First-principles data

With r2SCAN+rVV10, we obtain for CsRbS (P42/mmc) a computed smallest direct gap of 2.114 eV.
Calculations on cubic CsO4Br (F-43m, no. 216) (constrained to the CsO4Cl lattice) with PBEsol yield a computed smallest direct gap of 3.003 eV.